{"compound": "orthorhombic Hf0.5Zr0.5O2 between W(001) electrodes", "system": "W atom (bonded to 1 O at 2.09 Å, 6 W at 2.50 to 3.14 Å and 1 La at 3.41 Å; bonded to the added La; in the electrode's outer plane that the polarization points towards) at La on Hf's site (2.4 Å into the orthorhombic Hf0.5Zr0.5O2 from the electrode's outer plane that the polarization points towards) in a stack", "method": "r²SCAN ΔSCF", "remark": "atoms' shifts narrowly missed their lab check; one small model of the interface", "W 4f7/2 CEBE (zero at EF, scale calibrated to one measured line) [eV]": 31.03, "shift in the tungsten 4f binding energy from its average in the interior of the electrode in the structure without the defect [eV]": 0.06}
{"compound": "gaseous Al(vinyl)Cl", "system": "name: chloro(vinyl)aluminium", "method": "G0W0@ωB97X-D3(BJ)//ωB97X-D3(BJ)", "remark": "not checked against measurements", "binding energy of occupied level 7, counted from the highest, with levels of like energy grouped [eV]": 14.5, "binding energy of occupied level 8, counted from the highest, with levels of like energy grouped [eV]": 16.1, "binding energy of occupied level 9, counted from the highest, with levels of like energy grouped [eV]": 19.1, "binding energy of occupied level 10, counted from the highest, with levels of like energy grouped [eV]": 24.3, "binding energy of occupied level 11, counted from the highest, with levels of like energy grouped [eV]": 24.7}
{"compound": "the gas-phase ligand exchange Rh(EtCp)(cod) + AlH3 → RhH(cod) + AlH2(EtCp)", "system": "cod: 1,5-cyclooctadiene", "method": "ωB97M-V//ωB97X-D3(BJ)", "κ_Eckart (highest TS, 100 °C)": 1, "κ_Eckart (highest TS, 200 °C)": 1, "κ_Eckart (highest TS, 300 °C)": 1, "κ_Eckart (highest TS, 400 °C)": 1}
{"compound": "bare Rh(111)", "system": "band of the antisymmetric C-H stretch of CH3 bonded to Al and Rh (2 modes per cell) at the reacting site after the step AlMe3 → AlMe2* + Me*, 1.0 nm² cell", "method": "r²SCAN+rVV10", "remark": "such values missed their lab check in r2SCAN+rVV10; the product may have lower forms", "harmonic wavenumber of the lowest mode in the band [cm⁻¹]": 3004, "harmonic wavenumber of the highest mode in the band [cm⁻¹]": 3038}
{"compound": "adsorbate-free monoclinic ZrO2(-111)", "system": "reaction SiCl3* → SiCl2* + Cl* (further dissociation; following Si2Cl6 → SiCl3* + SiCl3*; the grafted Si is bonded to one O of the surface; SiCl3 = trichlorosilyl), 1.33 nm² surface cell", "method": "HSE06-D3(BJ)//r²SCAN+rVV10", "remark": "not checked against measurements; the saddle covers only part of the step", "activation energy [eV]": 0.74, "reverse activation barrier Ea(rev) [eV]": 0.99}
{"compound": "bare Co(0001)", "system": "surface Co atom (bonded to 9 Co, and to C and O of the adsorbate; 0.1 Å above the adsorbate-free surface's top heavy atom) beside intact adsorbed acetone, coverage 1.19 per nm²", "method": "r²SCAN on r²SCAN+rVV10 geometries", "Q_Bader of Co (ground state) [e]": 0.12, "q_Bader(Co) with the core hole (hole charge included) [e]": 0.01, "local spin moment ms(Co) in the ground state [Bohr magnetons]": 1.50, "local spin moment of Co in the presence of the core hole [Bohr magnetons]": 0.30}
{"compound": "Re substituted at the Hf position in non-crystalline Hf41Si11N48", "system": "site average", "method": "DFT (r2SCAN)", "remark": "a learned potential made the glass", "Re Bader charge [e]": 0.67, "QTAIM atomic volume of Re [Å3]": 17.2, "magnetic moment per Re atom [Bohr magnetons]": 0.1, "shortest Re–X distance (X = any atom) [Å]": 2.11}
{"compound": "reaction Ru(CH2CHCH2)2(cod)* → Ru(CH2CHCH2)2* + cod* on Ru(0001) precovered with 7.5 O per nm²", "system": "1.59 nm² cell, cod: 1,5-cyclooctadiene", "method": "r²SCAN+rVV10//rev-vdW-DF2", "remark": "the same calculation in rev-vdW-DF2 missed its lab check on clean surfaces' barriers; the clean surface's value is doubtful; it binds differently on the clean surface", "ETS(covered) − ETS(clean), both relative to the gas phase [eV]": 0.09}
{"compound": "V_As + H near the Al2O3/In0.5Ga0.5As(001) interface with cation termination", "system": "4.9 Å into the In0.5Ga0.5As from interface 1, its upper cation-terminated (001) face against Al2O3", "method": "hybrid DFT (HSE06)", "remark": "one site in one model; this method missed its lab check", "Fermi contact coupling of 115In at the atom carrying the most spin, charge state +1 [MHz]": 2288.0}
{"compound": "Si–O bond scission in SiF3-OSiH3, a molecular model of SiO2, via acidic hydrolysis with H3O⁺ in water", "system": "2 extra explicit H2O, [etchant] = 1 M, associative pathway", "method": "PBE0-D3(BJ)/SMD//B3LYP-D4", "remark": "this method missed its lab check; in ωB97M-V/SMD it lies below a neighboring minimum, so is no barrier from that side; probably too high, as the hydronium must stay beside the bond", "TS3 free energy vs. free reactants (Si-O bond rupture, 25 °C) [kJ mol⁻¹]": 66.2}
{"compound": "ligand-exchange reaction YCl3 + Al(N(CH3)2)3 → Y(N(CH3)2)Cl2 + Al(N(CH3)2)2Cl in the gas phase", "method": "ωB97X-D3(BJ)", "entropy of reaction at 298 K and 1 bar [J/(mol K)]": 25.2, "reaction zero-point energy change ΔE_ZPE [kJ mol⁻¹]": -0.9}
{"compound": "HfO4Zr", "space_group": "#7", "system": "complex of an aluminum atom occupying a zirconium lattice site and an yttrium atom occupying a hafnium lattice site, polar orthorhombic phase, Hf and Zr in alternate (001) planes, charge 0, atom: O with 1 O at 1.51 Å, 1 Al at 2.08 Å, 1 Zr at 2.18 Å and 1 Y at 2.39 Å, 2.1 Å from the defect", "method": "r²SCAN ΔSCF", "remark": "such values missed their lab check", "initial-state O 1s binding-energy shift with respect to the corresponding site in the pristine crystal [eV]": 2.48}
{"compound": "ScAl", "space_group": "Pm-3m", "system": "Re migration by the vacancy mechanism, starting from Re on Sc's site and a vacancy of Sc, whose lowest pair has Re moved to Al's site", "method": "RPBE on r²SCAN geometries", "remark": "not checked against measurements; activation energies built on it missed their lab check", "barrier to long-range 3D migration [eV]": 1.91, "highest transition-state energy among the impurity hops, referenced to the ground-state impurity–vacancy complex [eV]": 1.92}
{"compound": "ZnEt2 adsorbed on bare anatase TiO2(001)", "system": "molecular adsorbate, areal density 0.78 nm⁻²", "method": "HSE06-D3//r²SCAN+rVV10", "remark": "not checked against measurements; the real surface's reconstruction is left out; the surface is metastable, as it has a lower form; at best metastable, as a reacted form is lower in r2SCAN+rVV10; a bond of the surface opens", "adsorption energy E_ads (negative = exothermic) [eV]": -1.76}
{"compound": "gaseous PtCl2(PMe3)⁻", "system": "doublet, anion of: dichloro(trimethylphosphine)platinum", "method": "ωB97X-D3(BJ)", "Hirshfeld charge of the platinum atom [e]": -0.03, "minimum Hirshfeld charge on a single Cl atom [e]": -0.50, "most positive Hirshfeld charge on a single Cl atom [e]": -0.46, "Hirshfeld partial charge on PMe3 [e]": -0.01, "Hirshfeld atomic spin population of platinum": 0.70, "least positive Hirshfeld spin population of any chlorine atom": 0.05}
{"compound": "vacant O site near the interface of SiO2 on both polar faces of GaN", "system": "1.1 Å into the amorphous SiO2 from interface 2, the N face, (000-1), of GaN against SiO2, total charge 0, reaction: Si-Si + H2O → Si-OH + H-Si", "method": "HISS", "remark": "one path at one site in one model; the bonds that change differ from those named; not checked against measurements", "forward activation energy [eV]": 2.28, "backward barrier [eV]": 2.01, "energy change of the reaction (products minus reactants) [eV]": 0.26}
{"compound": "formation of cyclo[CCHCHCHCH]* and O* from cyclo[CCH(O)CHCHCH]* on the Cu(111) facet", "method": "harmonic transition-state theory on RPBE//rev-vdW-DF2", "decadic logarithm of the forward rate coefficient in s⁻¹ at 200 °C": 4.9, "decadic logarithm of the forward rate coefficient in s⁻¹ at 300 °C": 6.3, "decadic logarithm of the forward rate coefficient in s⁻¹ at 400 °C": 7.3, "log10 of the reverse reaction rate per site in s⁻¹ at unit coverages and 300 °C": 6.6}
{"compound": "cubic AsB", "space_group": "#216", "system": "bismuth atom occupying a boron lattice site", "method": "DD-RSH-CAM", "Bi–As nearest-neighbour bond length for charge +2 [Å]": 2.48, "displacement of Bi from the lattice site in charge state +2 [Å]": 0.10, "Bi–As nearest-neighbour bond length for charge +1 [Å]": 2.50, "displacement of Bi from the lattice site in charge state +1 [Å]": 0.17, "Bi–As nearest-neighbour bond length for charge 0 [Å]": 2.54, "displacement of Bi from the lattice site in charge state 0 [Å]": 0.44}
{"compound": "the intermediate in the aqueous cleavage of the Si-O bond of Si(OSiH3)3-OSiH3 (a cluster model of SiO2) by H2PO4⁻", "system": "3 further explicit waters, etchant at 1 mol/L, associative path; at this point: adduct", "method": "ωB97M-V/SMD//B3LYP-D4", "Wiberg bond index of the Si–O bond to the leaving group": 0.65, "central Si atomic charge (IAO) [e]": 1.85, "IAO atomic charge on the departing O atom [e]": -1.00}
{"compound": "trimethylsilylated amorphous SiO2 (2.1 OSi(CH3)3 nm⁻², 2.1 OH nm⁻²)", "system": "etch step (*O)3Si(OH) + HF(g) + H2O(g) → (*O)2SiF(OH) + *OH + H2O(g) (HF breaking the Si-O back bond, with H2O as the proton's relay), initial coordination shell of the reacting Si: 4 O at 1.60, 1.61, 1.62 and 1.65 Å, scissile bond 1.61 Å, supercell area 1.45 nm²", "method": "HSE06-D3(BJ)//r²SCAN+rVV10 with a ωB97M-V cluster correction", "remark": "not checked against measurements; a better way to the gas may need less; one patch of a glass that a learned potential made; one site of one small amorphous model; the product is barely a minimum", "E_des of the gaseous product [eV]": 0.39}
{"compound": "gaseous Y(NCO)3", "system": "name: tris(isocyanato)yttrium", "method": "binary-encounter-Bethe (BEB) theory on G0W0 levels//ωB97X-D3(BJ)", "remark": "not checked against measurements", "maximum total electron-impact ionization cross section [Å²]": 18.0, "electron impact energy at maximum σ_ion [eV]": 89}
{"compound": "dissociation of adsorbed Si2H6 into adsorbed SiH3SiH2 and H on F-covered, Si-terminated tetragonal WSi2(112) (16.9 F nm⁻²)", "system": "surface cell area 1.24 nm²", "method": "harmonic transition-state theory on r²SCAN+rVV10//rev-vdW-DF2", "remark": "the same calculation in rev-vdW-DF2 missed its lab check on clean surfaces' barriers; the layer has a lower arrangement that the search missed; the surface itself rearranges; counts from the reactant's rearranged layer; the top may be too high, as its layer is in a higher form than the reactant's; may include a further rebuilding of the surface", "log10 γ (reaction probability per gas-phase collision with the surface, no blocking by the layer, 300 °C)": -13.1}
{"compound": "fluorine incorporated in place of oxygen in an amorphous InGaZnO4 network quenched at 3 kelvin per picosecond", "system": "charge +1, as a fluoride ion, with F bonded to Ga at 2.10 Å, Zn at 2.17 Å, In at 2.19 Å", "method": "DFT (r2SCAN)", "remark": "a learned potential made the glass", "highest defect-mode frequency in the harmonic, fixed-host approximation [cm⁻¹]": 377, "Bader charge of that F [e]": -0.80}
{"compound": "the reactant complex of the gas-phase reaction MoH2Cp2 + Si(OCH3)(OSiH3)3 → MoH(OSi(OSiH3)3)Cp2 + CH4", "system": "singlet; second reactant: a molecular model of a methoxy group; surface modeled: silica", "method": "ωB97X-D3(BJ)", "C–H distance (bond formed in the reaction) [Å]": 3.31, "Mayer bond order of the C–H bond formed in the reaction": 0.00}
{"compound": "clean (10-10) facet of wurtzite-phase ZnO", "system": "reaction InMe2* → InMe* + Me* (further dissociation; following InMe3 → InMe2* + Me*; the grafted In is bonded to two O of the surface), 1.34 nm² surface cell", "method": "rev-vdW-DF2//r²SCAN+rVV10", "remark": "not checked against measurements", "activation energy [eV]": 0.58}
{"compound": "Dy2O3", "space_group": "Ia-3", "system": "Be on Dy's site, on the 8a site with 6 O neighbours at a mean 2.28 Å", "method": "DD-RSH-CAM", "remark": "this charge state isn't settled", "Be–O nearest-neighbour bond length for charge -1 [Å]": 1.58, "displacement of Be from the lattice site in charge state -1 [Å]": 1.03}
{"compound": "amorphous In-Ga-Zn-O (In:Ga:Zn = 1:1:4)", "system": "O atom (bonded to 2 In and 2 Zn; 2.98 Å from the defect) at an O vacancy holding two H (charge +2; as one H on metal and a hydroxyl; the missing O was bonded to 2 In and 2 Zn; nearest metals In at 1.9 Å, Zn at 2.1 Å, Zn at 2.2 Å, Ga at 3.1 Å and In at 3.2 Å)", "method": "DFT (r2SCAN)", "remark": "not checked against measurements; a learned potential made the glass; without the cell's charged background, about 0.2 eV higher per unit of positive charge; with the core hole its sign may differ", "initial-state contribution to the O 1s binding energy shift from the average over O atoms in the defect-free film [eV]": -0.34, "ΔEB(O 1s, initial state) with respect to the same site in the defect-free cell [eV]": 0.00}
{"compound": "amorphous Al2O3 with 7.2 F atoms/nm²", "system": "surface Al atom (bonded to 4 O and F, and to F of the adsorbate; 3.2 Å below the adsorbate-free surface's top heavy atom) beside reacted F2 (split into 2 × F (on Al)), areal coverage of 0.90 per square nanometer", "method": "r²SCAN ΔSCF on r²SCAN+rVV10 geometries", "remark": "its lab check passed, but had no case like this; one small patch, and a learned potential made the glass; the surface is metastable, as it has a lower form; other products may be lower", "ΔBE(Al 2p3/2) vs. the substrate peak [eV]": -0.21, "ΔBE_initial(Al 2p3/2) vs. substrate peak [eV]": -0.37, "relaxation contribution to the Al 2p3/2 chemical shift with respect to the substrate peak [eV]": 0.16}
{"compound": "zinc-blende GaAs", "space_group": "F-43m", "system": "Ga on As's site next to Si on As's site, charge +1, spin 1, about Cs symmetry, nucleus: Ga with 3 Ga at 2.55 to 2.59 Å, part of the defect and with the most spin", "method": "DD-PBE0 on HSE06 geometries", "remark": "the ground state is unsure; the isotropic part lacks core polarization", "A_iso(⁶⁹Ga) [MHz]": -97.3, "axial hyperfine coupling constant b of ⁶⁹Ga (with A∥ = a + 2b) [MHz]": -35.8}
{"compound": "amorphous In-Ga-Zn-O (In:Ga:Zn = 3:1:1)", "system": "O atom (of a hydroxyl; neighbours In at 2.21 Å (which has 6 O), In at 2.23 Å (6 O), In at 2.29 Å (6 O); H at 0.972 Å; 0.97 Å from the defect) at interstitial H (charge +1; as a hydroxyl; nearest metals In at 2.6 Å, In at 2.6 Å, In at 2.6 Å, Ga at 2.7 Å and In at 2.8 Å), broadening width 1 eV, energies corrected to reproduce the experimental peak in ZnO", "method": "LAK with a full core hole on r²SCAN geometries", "remark": "such values missed their lab check; a learned potential made the glass; includes a lasting rearrangement of the glass", "rising-edge energy at 0.25 Mb in the O K-edge absorption spectrum [eV]": 533.66, "center of mass of the O K-edge XAS spectrum between 528 and 548 eV [eV]": 539.04, "photon energy of the 1st of 2 absorption maxima at the oxygen K edge [eV]": 535.9, "photon energy of O K-edge absorption peak 2 of 2 [eV]": 540.7}
{"compound": "DB_N (back bonds to two Ga and one Al) near the interface of Al2O3 with (0001)-oriented Al0.25Ga0.75N", "system": "1.1 Å into the Al0.25Ga0.75N from interface 2, the N face, (000-1), of Al0.25Ga0.75N against Al2O3, total charge 0, reaction: N-H → bare N + H on a nearby anion", "method": "RPBE", "remark": "one path at one site in one model; the end is hardly a minimum; not checked against measurements", "energy change of the reaction (products minus reactants) [eV]": 2.06}
{"compound": "Ag at the coincidence interface of Ru(0001) with bcc Ta(110)", "system": "one solute atom per 0.76 nm², matched at 6:5 surface cells, rotated by 19.5°, Ta strained by 0.2% and -1.8%", "method": "RPBE", "remark": "the same calculation in r2SCAN missed its lab check; an idealized interface, with no sites tried inside the Ta; the conductor would break within itself first", "solute-induced change in the work of separation per solute atom in the Rice-Wang model, solute on the Ru side after fracture (negative = embrittling) [eV]": -1.48}